| crystal | case | method | remark | most stable charge state over the full Ge bandgap [e] |
|---|---|---|---|---|
| Ge dangling bond with three O back-bonds plus an added H atom near the interface between GeO$_{2}$ and Ge(001) | distance from interface 2 into the amorphous GeO$_{2}$: 3.6 Å | HSE | one site in one model; shallow levels aren't counted; a lower structure may be missing | 0.00 |